Relaxed structures from a DFT study of these cases:
- an N vacancy with added H near the interface of SiO2 on GaN(1-100)
- an N vacancy near the interface of SiO2 on GaN(1-100)

They can include metastable forms and reference structures, such as a clean host or a free molecule. Learned potentials proposed many of the starting structures, and made any amorphous part.

A periodic cell (Ga80H5N79O70Si35, charge -2), relaxed in HSE06:
269
Lattice="12.7344 0 0 0 10.3688 0 -0.7418 0.9081 25.2844" pbc="T T T"
N 10.879 4.718 0.406
Ga 10.896 2.743 0.581
N 4.57 4.862 0.645
Ga 10.923 7.949 0.632
Ga 1.383 8.065 0.619
N 10.843 9.906 0.627
N 1.461 10.056 0.589
Ga 1.395 2.815 0.675
N 7.698 4.635 0.691
N 1.389 4.768 0.659
Ga 7.722 8.039 0.662
Ga 4.587 2.905 0.801
Ga 4.541 8.083 0.795
N 4.617 10.039 0.804
Ga 7.722 2.719 0.924
N 7.689 10.009 0.875
Ga 12.512 0.258 1.486
Ga 9.323 5.384 1.537
Ga 12.473 5.441 1.465
N 12.502 2.207 1.552
Ga 2.956 5.502 1.599
N 9.322 7.332 1.581
N 12.534 7.394 1.567
Ga 9.335 0.233 1.701
Ga 2.983 0.306 1.681
N 9.392 2.177 1.7
N 2.974 2.255 1.664
Ga 6.162 5.451 1.661
N 2.916 7.444 1.657
N 6.152 7.394 1.655
Ga 6.143 0.291 1.817
N 6.108 2.229 1.815
N 12.489 4.802 3.326
N 12.516 9.989 3.346
Ga 12.498 2.84 3.403
N 2.96 4.827 3.42
N 9.323 4.791 3.391
Ga 9.32 7.99 3.427
Ga 12.514 8.022 3.406
Ga 9.354 2.841 3.505
Ga 2.957 2.873 3.495
N 6.139 4.819 3.481
Ga 2.937 8.044 3.489
Ga 6.146 8.022 3.497
N 9.329 9.948 3.489
N 2.962 10.002 3.474
Ga 6.139 2.872 3.598
N 6.137 9.97 3.576
N 1.346 2.22 4.348
Ga 1.339 5.445 4.33
Ga 10.922 5.434 4.324
N 10.922 7.382 4.314
Ga 7.753 0.248 4.438
Ga 10.943 0.241 4.352
Ga 1.345 0.264 4.352
Ga 4.535 0.268 4.444
N 4.528 2.222 4.436
N 7.761 2.206 4.427
N 10.944 2.196 4.373
Ga 7.751 5.44 4.389
Ga 4.534 5.46 4.401
N 1.348 7.394 4.36
N 4.539 7.404 4.384
N 7.739 7.384 4.379
Ga 1.351 2.847 6.205
Ga 10.917 2.841 6.215
N 1.35 4.8 6.16
N 4.544 4.807 6.22
N 7.734 4.799 6.213
N 10.899 4.792 6.152
Ga 1.365 8.021 6.211
Ga 4.547 8.033 6.239
Ga 7.721 8.025 6.23
Ga 10.902 8.019 6.162
N 1.365 9.982 6.17
N 4.547 9.984 6.241
N 7.733 9.978 6.243
N 10.919 9.976 6.169
Ga 7.747 2.847 6.269
Ga 4.54 2.857 6.269
N 12.484 7.375 7.03
N 2.939 2.204 7.117
N 12.499 2.194 7.099
Ga 2.932 5.444 7.138
Ga 9.334 5.432 7.146
Ga 12.484 5.432 7.106
N 2.967 7.392 7.117
N 9.317 7.381 7.078
Ga 2.944 10.617 7.141
Ga 9.341 10.618 7.133
Ga 12.509 10.613 7.104
N 6.146 2.211 7.155
N 9.338 2.204 7.156
Ga 6.141 5.441 7.16
N 6.131 7.394 7.157
Ga 6.137 10.62 7.167
Ga -0.246 2.83 8.947
N 12.459 4.765 8.91
Ga -0.255 8 8.88
Ga 9.322 8.021 8.928
N -0.23 9.961 8.899
N 2.975 9.971 8.944
N 9.326 9.983 8.942
Ga 2.945 2.839 8.964
Ga 9.329 2.841 9.02
Ga 6.145 2.855 9.004
N 2.938 4.788 8.952
N 6.139 4.809 8.986
N 9.319 4.782 8.97
Ga 2.957 8.02 9.004
Ga 6.121 8.028 9.029
N 6.139 9.981 8.979
N 1.33 7.34 9.674
N 10.886 7.337 9.74
N 1.347 2.159 9.798
N 4.55 2.197 9.871
N 7.724 2.217 9.945
N 10.922 2.205 9.912
Ga 1.297 5.423 9.874
Ga 7.75 5.416 9.93
Ga 10.918 5.406 9.943
Ga 4.516 5.462 9.901
N 7.746 7.372 9.856
Ga 1.363 10.566 9.865
Ga 4.539 10.596 9.922
Ga 7.738 10.627 9.881
Ga 10.943 10.613 9.856
N 4.538 7.416 10.005
Ga 1.308 2.823 11.609
Ga 1.131 7.822 11.637
Ga 11.217 7.952 11.591
N 1.429 9.883 11.627
N 10.942 9.939 11.62
Ga 4.507 2.907 11.673
N 1.187 4.744 11.663
N 4.497 4.868 11.705
Ga 7.874 8.029 11.662
N 4.564 9.97 11.743
N 7.75 9.983 11.682
Ga 10.979 2.836 11.788
Ga 7.715 2.854 11.816
N 7.77 4.795 11.781
N 10.909 4.785 11.801
Ga 4.628 8.04 11.941
N 2.919 2.227 12.492
Ga 9.392 10.573 12.546
N -0.172 1.961 12.597
N 9.34 2.145 12.622
Ga 6.124 5.41 12.641
Ga 2.749 5.66 12.572
N 9.49 7.422 12.579
Ga -0.17 10.304 12.602
N 6.081 2.178 12.737
N 6.349 7.354 12.675
Ga 2.92 10.586 12.667
Ga 6.159 10.57 12.674
Ga 9.367 5.45 12.785
Ga -0.24 5.455 12.962
H 2.708 7.879 13.517
H 9.367 2.417 13.604
N 3.61 7.417 13.572
O -0.033 8.968 13.933
O 2.718 4.549 14.034
Si 2.84 2.97 14.087
Si 0.024 2.573 14.211
O -0.402 4.092 14.241
O 6.016 4.464 14.191
Si 9.478 8.167 14.188
O 6.25 9.574 14.209
O 9.504 9.764 14.15
H 2.87 10.216 14.157
Si 5.735 2.905 14.326
Si 6.601 8.015 14.303
Si 12.284 7.489 14.472
O 9.296 5.005 14.582
O 1.532 2.297 14.768
O 4.223 2.52 14.788
O 8.08 7.695 14.856
O 10.721 7.56 14.992
O 11.789 1.627 15.111
Si 4.095 7.421 15.238
O 5.674 7.129 15.29
O 6.59 2.209 15.488
O 0.288 7.148 15.887
O 3.96 8.892 15.942
Si 9.321 4.634 16.134
O 3.276 6.362 16.145
O 10.271 3.343 16.366
Si 11.342 2.185 16.545
O 7.876 4.127 16.673
Si 7.22 2.683 16.883
O 8.201 1.449 17.17
O -0.102 2.78 17.315
O 9.755 5.721 17.269
O 10.752 0.956 17.418
Si 0.227 7.477 17.453
Si 4.023 9.181 17.518
O 0.526 9.064 17.615
Si 2.981 6.411 17.734
O 2.885 10.301 17.798
O 1.411 6.554 18.087
Si 9.346 1.069 18.197
O 6.253 2.824 18.164
O 5.394 9.675 18.223
O 11.601 7.19 18.268
O 3.734 7.754 18.255
O 3.583 5.1 18.46
Si 1.481 9.971 18.528
Si 10.192 6.483 18.611
Si 0.413 2.502 18.807
O 8.98 10.061 18.887
O 0.765 0.947 19.001
O 1.693 3.406 19.056
O 9.025 7.517 19.065
O 9.473 2.268 19.285
Si 3.118 3.939 19.488
Si 5.75 2.485 19.646
O 4.156 2.717 19.576
O 1.859 9.082 19.8
Si 5.711 9.802 19.817
O 12.016 2.93 19.867
Si 8.616 8.853 19.861
O 10.425 5.583 19.965
O 6.083 0.978 20.101
O 7.018 8.904 20.193
Si 10.609 2.395 20.43
O 4.386 9.437 20.701
O 6.426 3.409 20.795
Si 2.934 8.723 20.922
O 10.864 0.899 20.954
O 3.033 4.554 20.977
O 3.201 7.144 20.956
O 8.135 5.359 21.168
O 5.397 5.763 21.244
O 9.509 9.017 21.216
Si 9.733 5.069 21.334
O 10.047 3.483 21.482
Si 6.668 4.799 21.564
Si 3.803 5.816 21.589
O -0.633 8.996 21.782
Si 10.745 9.899 21.797
O 2.1 9.112 22.238
O 10.317 5.742 22.722
Si 0.603 9.288 22.819
O 0.329 10.877 23.116
O 6.695 4.71 23.183
O 3.449 5.78 23.173
O 10.53 10.428 23.302
O 2.63 0.941 23.828
O 8.211 11.065 23.803
O 8.256 6.64 23.946
O 5.424 11.111 23.865
Si 9.86 6.474 24.104
O 5.613 6.843 24.118
O 0.526 8.433 24.177
Si 9.745 1.047 24.272
Si 1.095 1.312 24.258
Si 6.887 5.89 24.259
O 10.091 2.608 24.351
O 0.772 2.87 24.353
Si 4.03 6.641 24.393
O 10.432 7.93 24.352
H 7.005 8.774 24.428
Si 6.86 1.193 24.524
Si 4.031 1.337 24.49
O 4.082 2.929 24.538
O 3.472 8.12 24.518
O 6.96 2.763 24.643
H 0.68 6.021 24.982

A periodic cell (Ga80H5N79O70Si35, charge +3, net moment 1 μB), relaxed in HSE06:
269
Lattice="12.7344 0 0 0 10.3688 0 -0.7418 0.9081 25.2844" pbc="T T T"
N 10.876 4.698 0.476
Ga 10.888 2.72 0.609
Ga 1.389 2.783 0.649
N 4.568 4.82 0.601
Ga 10.923 7.93 0.641
Ga 1.387 8.032 0.603
N 10.838 9.885 0.634
N 1.449 10.018 0.581
N 7.709 4.613 0.71
N 1.379 4.737 0.651
Ga 7.73 8.004 0.682
Ga 4.582 2.864 0.769
Ga 4.539 8.04 0.762
N 4.609 9.997 0.801
Ga 7.719 2.688 0.92
N 7.685 9.967 0.891
Ga 12.51 0.233 1.474
Ga 12.481 5.422 1.475
N 12.504 2.181 1.559
Ga 6.152 5.421 1.633
Ga 9.321 5.365 1.568
Ga 2.959 5.469 1.557
N 9.336 7.31 1.62
N 12.539 7.374 1.578
Ga 9.328 0.206 1.706
Ga 2.976 0.274 1.66
N 9.383 2.15 1.721
N 2.967 2.224 1.651
N 2.918 7.41 1.651
N 6.145 7.361 1.66
Ga 6.132 0.259 1.806
N 6.099 2.198 1.808
N 12.495 4.787 3.348
Ga 12.5 2.824 3.39
N 2.959 4.81 3.407
N 9.331 4.776 3.429
Ga 9.337 7.979 3.445
Ga 12.518 8.014 3.402
N 12.512 9.976 3.359
Ga 9.353 2.823 3.505
Ga 2.954 2.855 3.463
N 6.139 4.801 3.477
Ga 2.933 8.026 3.468
Ga 6.145 8.003 3.487
N 9.336 9.933 3.514
N 2.952 9.983 3.475
Ga 6.133 2.853 3.574
N 6.135 9.951 3.588
Ga 10.948 0.233 4.349
Ga 1.341 0.257 4.333
Ga 1.346 5.437 4.303
Ga 10.934 5.429 4.321
Ga 7.752 0.235 4.422
Ga 4.526 0.254 4.419
N 1.347 2.211 4.357
N 4.521 2.207 4.431
N 7.755 2.193 4.433
N 10.949 2.188 4.394
Ga 4.533 5.449 4.359
Ga 7.747 5.43 4.365
N 1.345 7.387 4.388
N 4.531 7.393 4.399
N 7.746 7.374 4.402
N 10.943 7.377 4.374
Ga 7.745 2.848 6.237
Ga 10.926 2.847 6.201
Ga 1.351 2.852 6.176
Ga 4.537 2.857 6.23
N 1.354 4.808 6.17
N 4.545 4.81 6.21
N 7.74 4.803 6.221
N 10.921 4.803 6.186
Ga 1.356 8.038 6.205
Ga 4.537 8.037 6.219
Ga 7.74 8.031 6.22
Ga 10.936 8.031 6.196
N 1.351 9.992 6.191
N 10.931 9.983 6.208
N 4.532 9.985 6.251
N 7.742 9.98 6.261
Ga 2.932 0.266 7.112
Ga 6.132 0.261 7.122
Ga 9.344 0.262 7.118
Ga 12.511 0.262 7.111
N 2.936 2.218 7.122
N 6.143 2.218 7.147
N 12.506 2.216 7.132
Ga 9.338 5.449 7.099
Ga 2.944 5.456 7.082
Ga 6.139 5.452 7.102
Ga 12.508 5.454 7.086
N 9.346 7.398 7.141
N 9.339 2.218 7.163
N 2.942 7.406 7.158
N 6.135 7.401 7.154
N 12.516 7.403 7.177
Ga -0.235 2.869 8.931
Ga 2.95 2.866 8.921
N 2.953 4.822 8.936
Ga 9.345 8.067 8.943
Ga 6.141 2.87 8.951
Ga 9.319 2.865 8.974
N -0.229 4.829 8.959
N 6.138 4.826 8.969
N 9.333 4.821 8.976
Ga -0.203 8.059 8.999
Ga 2.951 8.068 8.976
Ga 6.124 8.056 8.966
N -0.228 10.003 8.968
N 2.937 10.01 8.962
N 6.125 10.002 8.969
N 9.332 10.016 8.98
N 1.353 2.218 9.835
Ga 1.378 5.506 9.81
Ga 4.535 5.478 9.838
Ga 7.727 5.46 9.835
Ga 10.924 5.478 9.83
Ga 7.713 10.668 9.835
N 4.549 2.228 9.858
N 10.916 2.248 9.913
N 7.719 2.256 9.936
N 4.525 7.426 9.946
N 7.756 7.407 9.87
N 10.917 7.419 9.94
Ga 1.357 10.625 9.882
Ga 4.526 10.638 9.861
Ga 10.932 10.655 9.865
N 1.398 7.444 9.997
Ga 1.375 2.919 11.581
Ga 4.543 2.881 11.641
N 1.378 4.883 11.639
Ga 7.723 8.121 11.628
Ga 10.903 2.878 11.716
N 4.542 4.841 11.677
N 7.752 4.833 11.749
Ga 10.948 8.114 11.736
N 1.356 9.992 11.733
N 4.5 10.019 11.699
N 7.691 10.044 11.666
N 10.935 10.027 11.722
Ga 7.685 2.869 11.773
N 10.895 4.85 11.784
Ga 4.532 8.088 11.772
Ga 1.431 8.078 11.868
Ga 9.305 5.617 12.439
N 2.93 2.288 12.514
Ga -0.193 5.455 12.515
Ga 9.3 10.646 12.548
N 9.316 2.214 12.616
N -0.198 2.3 12.596
Ga 6.114 5.45 12.615
Ga 2.974 5.471 12.596
O -0.219 7.329 12.55
N 6.198 7.396 12.566
Ga 6.089 10.606 12.647
N 6.081 2.209 12.742
N 9.35 7.501 12.749
Ga -0.21 10.593 12.748
Ga 2.935 10.659 12.688
N 3.014 7.418 13.044
H 9.344 2.449 13.606
Si 2.872 2.909 14.135
O 2.656 4.508 14.126
Si 0.042 2.773 14.219
O 0.094 4.489 14.238
O 6.074 4.506 14.171
Si 6.216 8.011 14.208
O 5.987 9.586 14.164
O 9.111 9.875 14.17
H 2.863 10.372 14.185
Si 5.778 2.948 14.333
Si 9.043 8.306 14.324
H 1.063 4.699 14.448
O 1.487 2.334 14.788
O 4.27 2.543 14.817
Si 3.496 7.534 14.833
O 5.061 7.08 14.858
O 7.66 7.65 14.855
O 11.558 2.226 15.11
O 10.204 5.314 15.258
O 6.663 2.305 15.495
O 10.144 7.956 15.454
O 3.623 8.947 15.645
O 2.639 6.536 15.792
Si 10.745 6.646 16.053
O -0.464 6.848 16.367
O 8.156 4.107 16.547
Si 9.648 4.55 16.62
Si 11.498 2.153 16.735
Si 7.335 2.715 16.886
O 8.286 1.463 17.136
O 10.648 3.474 17.158
O 10.769 0.862 17.333
O 0.238 2.346 17.291
Si 3.92 9.124 17.252
Si 2.801 6.373 17.43
O 9.984 5.99 17.494
O 0.486 9.036 17.565
O 2.821 10.237 17.679
Si 0.113 7.49 17.775
O 3.708 7.63 17.864
O 5.314 9.577 17.95
O 3.422 4.989 17.965
O 1.328 6.505 18.102
Si 9.375 0.948 18.189
O 6.484 3.111 18.166
Si 1.512 9.863 18.537
O 8.998 9.88 18.743
O 11.607 7.42 18.816
Si 0.569 2.325 18.891
O 1.751 3.334 19.116
Si 10.267 6.609 19.13
O 0.901 0.793 19.236
O 9.49 2.08 19.334
Si 3.169 4.03 19.27
O 4.274 2.875 19.377
O 8.933 7.421 19.378
Si 5.621 9.86 19.55
Si 5.837 2.573 19.559
O 1.915 8.792 19.645
O 6.13 1.009 19.678
O 12.013 2.828 19.695
Si 8.506 8.899 19.928
O 6.896 8.967 20.058
O 10.532 5.464 20.182
Si 10.695 2.247 20.422
O 4.272 9.705 20.442
O 3.126 4.84 20.646
O 11.038 0.763 20.88
O 6.468 3.267 20.867
Si 2.986 8.778 20.857
O 3.625 7.337 20.998
O 5.567 5.678 21.181
O 8.252 5.121 21.264
O 9.392 9.142 21.257
O 10.2 3.292 21.535
Si 9.822 4.859 21.541
Si 3.986 5.882 21.507
Si 6.742 4.663 21.634
O 12.041 8.881 21.83
Si 10.745 9.863 21.834
O 2.052 9.13 22.101
Si 0.593 9.237 22.803
O 10.395 5.571 22.88
O 3.544 5.736 23.063
O 0.316 10.822 23.097
O 6.689 4.652 23.241
O 10.535 10.47 23.295
O 2.618 0.876 23.821
O 8.204 11.021 23.811
O 8.288 6.572 23.931
O 5.418 11.052 23.868
O 5.637 6.822 24.115
Si 1.083 1.263 24.24
Si 9.881 6.421 24.181
O 0.587 8.385 24.16
Si 9.722 1.044 24.287
O 0.757 2.821 24.336
Si 6.904 5.864 24.278
Si 4.046 6.595 24.338
O 10.046 2.609 24.371
O 10.444 7.892 24.367
Si 6.849 1.142 24.532
Si 4.021 1.286 24.477
O 4.067 2.878 24.516
O 3.466 8.065 24.484
H 7.062 8.709 24.454
O 6.95 2.71 24.657
H 0.657 5.996 24.975

A periodic cell (Ga80H5N79O70Si35), relaxed in HSE06:
269
Lattice="12.7344 0 0 0 10.3688 0 -0.7418 0.9081 25.2844" pbc="T T T"
N 10.876 4.712 0.416
Ga 10.893 2.738 0.581
N 4.563 4.857 0.634
Ga 10.92 7.944 0.629
Ga 1.382 8.06 0.604
N 10.841 9.899 0.631
N 1.455 10.051 0.589
Ga 1.392 2.811 0.67
N 7.695 4.628 0.692
N 1.384 4.764 0.661
Ga 7.72 8.034 0.666
Ga 4.582 2.9 0.794
Ga 4.538 8.078 0.787
N 4.611 10.033 0.808
Ga 7.719 2.714 0.926
N 7.685 10.002 0.883
Ga 12.509 0.255 1.478
Ga 9.32 5.379 1.533
Ga 12.469 5.439 1.459
N 12.5 2.204 1.56
Ga 6.157 5.446 1.648
Ga 2.954 5.499 1.588
N 9.322 7.327 1.592
N 12.535 7.391 1.569
Ga 9.333 0.228 1.699
Ga 2.978 0.303 1.675
N 9.39 2.172 1.71
N 2.97 2.253 1.67
N 2.912 7.44 1.658
N 6.146 7.389 1.661
Ga 6.137 0.287 1.815
N 6.102 2.225 1.821
N 12.491 4.806 3.337
Ga 12.498 2.843 3.399
N 2.958 4.83 3.426
N 9.327 4.794 3.404
Ga 9.323 7.991 3.426
Ga 12.515 8.027 3.398
N 12.514 9.992 3.355
Ga 9.355 2.842 3.504
Ga 2.955 2.876 3.49
N 6.137 4.821 3.486
Ga 2.934 8.047 3.48
Ga 6.141 8.022 3.493
N 9.331 9.949 3.5
N 2.957 10.005 3.481
Ga 6.136 2.873 3.594
N 6.134 9.971 3.586
Ga 10.943 0.247 4.349
Ga 1.341 0.273 4.346
Ga 10.926 5.439 4.324
Ga 1.339 5.45 4.325
N 10.928 7.387 4.332
Ga 4.53 0.273 4.438
Ga 7.752 0.251 4.431
N 1.344 2.229 4.364
N 4.524 2.227 4.447
N 7.761 2.211 4.436
N 10.946 2.203 4.39
Ga 7.751 5.442 4.381
Ga 4.533 5.464 4.393
N 1.346 7.402 4.373
N 4.531 7.41 4.399
N 7.738 7.387 4.386
Ga 1.352 2.863 6.202
Ga 10.922 2.855 6.216
N 1.354 4.817 6.179
N 4.543 4.821 6.233
N 7.74 4.809 6.224
N 10.915 4.808 6.178
Ga 1.367 8.043 6.2
Ga 4.54 8.043 6.236
Ga 7.72 8.035 6.218
Ga 10.907 8.033 6.159
N 1.358 10.001 6.186
N 10.924 9.989 6.187
Ga 4.541 2.868 6.264
Ga 7.75 2.857 6.261
N 4.539 9.995 6.253
N 7.734 9.987 6.253
Ga 2.941 0.271 7.132
Ga 9.339 0.267 7.128
Ga 12.506 0.27 7.106
N 2.937 2.226 7.138
N 12.505 2.223 7.133
Ga 9.34 5.445 7.141
Ga 12.498 5.444 7.118
Ga 2.936 5.461 7.135
Ga 6.146 5.451 7.149
N 9.321 7.396 7.085
N 12.497 7.393 7.067
Ga 6.137 0.264 7.154
N 6.148 2.222 7.161
N 9.343 2.222 7.169
N 2.952 7.413 7.153
N 6.126 7.404 7.163
Ga 9.303 8.047 8.904
Ga 12.464 8.032 8.867
N -0.231 9.996 8.932
Ga -0.242 2.877 8.96
Ga 2.954 2.871 8.963
Ga 6.155 2.866 8.991
Ga 9.333 2.866 9.012
N -0.24 4.821 8.969
N 2.941 4.824 8.977
N 6.151 4.821 8.994
N 9.339 4.809 8.989
Ga 6.12 8.04 9.007
Ga 2.958 8.061 9.002
N 2.955 10.009 8.961
N 6.134 9.99 8.982
N 9.327 10.007 8.956
N 1.35 7.399 9.809
N 10.87 7.38 9.766
N 1.354 2.244 9.857
N 4.556 2.209 9.87
N 7.733 2.235 9.947
N 10.928 2.253 9.935
Ga 7.76 5.434 9.925
Ga 1.338 5.465 9.915
Ga 4.538 5.462 9.889
N 7.74 7.39 9.855
Ga 4.541 10.615 9.902
Ga 7.731 10.647 9.873
Ga 1.362 10.655 9.857
Ga 10.927 10.668 9.86
Ga 10.924 5.439 9.957
N 4.522 7.417 10.004
Ga 0.707 8.143 11.463
Ga 7.834 8.054 11.646
Ga 11.004 8.07 11.578
N 1.37 9.947 11.643
Ga 1.358 2.908 11.661
Ga 4.553 2.86 11.673
N 4.561 4.828 11.7
N 4.541 9.965 11.731
N 7.733 10.001 11.683
N 10.91 10.031 11.661
Ga 7.731 2.866 11.804
Ga 10.98 2.882 11.8
N 7.804 4.809 11.787
N 10.968 4.842 11.839
N 1.334 4.915 11.779
Ga 4.645 8.044 11.874
N 2.945 2.213 12.514
N -0.146 2.068 12.62
N 9.349 2.194 12.647
N 6.312 7.349 12.642
N 9.445 7.454 12.599
Ga 9.336 10.63 12.583
N 6.108 2.163 12.722
Ga 2.985 5.391 12.704
Ga 6.176 5.389 12.656
Ga -0.219 10.445 12.666
Ga 2.921 10.578 12.662
Ga 6.143 10.568 12.668
Ga 9.383 5.464 12.801
Ga -0.222 5.49 13.031
N 3.38 7.288 13.376
H 2.518 7.837 13.373
H 9.356 2.477 13.627
O -0.042 9.004 13.898
H 2.821 10.149 14.129
Si 2.906 2.818 14.168
O 2.846 4.403 14.188
O 5.955 4.426 14.181
Si 9.393 8.197 14.22
O 6.164 9.555 14.192
O 9.407 9.79 14.172
Si 0.068 2.612 14.266
Si 5.773 2.851 14.33
O -0.253 4.157 14.318
Si 6.516 8.001 14.278
Si 12.24 7.566 14.513
O 9.314 5.059 14.587
O 1.556 2.198 14.799
O 4.299 2.325 14.805
O 7.989 7.682 14.852
O 10.673 7.623 14.987
O 11.785 1.655 15.085
O 5.502 7.064 15.122
Si 3.925 7.371 15.121
O 6.702 2.208 15.448
O 3.851 8.85 15.799
O 0.236 7.176 15.893
O 3.111 6.339 16.038
Si 9.325 4.649 16.14
O 10.244 3.329 16.3
Si 11.312 2.179 16.538
O 7.874 4.159 16.658
Si 7.234 2.708 16.887
O 8.175 1.462 17.225
O -0.145 2.785 17.307
O 9.791 5.714 17.27
O 10.72 0.934 17.369
Si 3.982 9.155 17.397
Si 0.188 7.494 17.477
O 0.486 9.08 17.588
Si 2.922 6.384 17.66
O 2.853 10.278 17.679
O 6.204 2.891 18.105
O 1.37 6.55 18.069
O 3.715 7.72 18.115
O 5.358 9.641 18.099
Si 9.346 1.054 18.211
O 11.571 7.214 18.291
O 3.558 5.083 18.358
Si 1.477 9.976 18.479
Si 10.181 6.471 18.639
Si 0.407 2.51 18.795
O 9.011 10.028 18.869
O 0.787 0.96 18.958
O 1.677 3.431 19.003
O 8.995 7.486 19.07
O 9.507 2.26 19.279
Si 3.104 3.956 19.439
O 4.135 2.728 19.539
Si 5.729 2.503 19.593
O 1.872 9.068 19.728
Si 5.688 9.804 19.702
Si 8.597 8.838 19.85
O 12.031 2.913 19.88
O 6.081 0.979 19.955
O 10.428 5.562 19.974
O 6.988 8.909 20.108
Si 10.626 2.376 20.446
O 4.367 9.478 20.603
O 6.413 3.392 20.765
O 10.864 0.873 20.95
O 3.024 4.599 20.912
O 3.245 7.174 20.915
Si 2.935 8.743 20.875
O 8.14 5.323 21.166
O 5.407 5.752 21.221
O 9.476 9.007 21.215
Si 9.736 5.044 21.347
O 10.059 3.46 21.494
Si 6.665 4.775 21.551
Si 3.813 5.834 21.556
O 12.085 8.977 21.781
Si 10.726 9.877 21.797
O 2.087 9.127 22.183
O 10.318 5.725 22.729
Si 0.599 9.284 22.8
O 3.449 5.791 23.139
O 0.32 10.871 23.11
O 6.683 4.695 23.174
O 10.518 10.413 23.302
O 2.624 0.924 23.831
O 8.206 11.057 23.809
O 8.255 6.623 23.948
O 5.42 11.101 23.871
Si 9.858 6.463 24.105
O 5.611 6.833 24.119
Si 6.883 5.874 24.25
O 0.545 8.43 24.162
Si 9.74 1.039 24.271
Si 1.089 1.303 24.251
O 10.09 2.599 24.357
O 0.769 2.862 24.355
Si 4.024 6.637 24.374
O 10.434 7.918 24.358
H 7.009 8.758 24.434
Si 6.855 1.187 24.527
Si 4.025 1.328 24.488
O 4.074 2.92 24.538
O 3.468 8.115 24.513
O 6.955 2.757 24.649
H 0.675 6.015 24.983
